DFT results

Formula; Symmetry; Method; Refractive index n (λ → ∞); ε_inf; n at 589 nm; Δn(λ → ∞); Δn(589 nm); Abbe number V_d
MgCoP2O7 (magnesium cobalt pyrophosphate); P-1; r²SCAN+U shifted to the HSE06 gap; 1.65; 2.73; 1.67; 0.035; 0.037; 67